* reduced-density amorphous InGaZnO₄ (ρ = 5.24 g cm⁻³), O atom (bonded to 2 Ga and 1 Zn; 3.34 Å from the defect) at an O vacancy (charge 0; the missing O was bonded to 2 Ga and 1 Zn; nearest metals Ga at 1.4 Å, Ga at 1.6 Å, Zn at 2.2 Å, Ga at 3.3 Å and In at 3.3 Å): DFT-r2SCAN (remark: such values missed their lab check; a learned potential made the glass) C_Q(¹⁷O) 3.88 MHz, EFG tensor asymmetry 0.84
* amorphous In-Ga-Zn oxide (In:Ga:Zn = 3:1:2), O atom (bonded to 4 In at 2.12 to 2.26 Å), defect-free, quenched sample 7: HSE06 on r²SCAN geometries (remark: such values missed their lab check; a learned potential made the glass) C_Q(¹⁷O) -1.61 MHz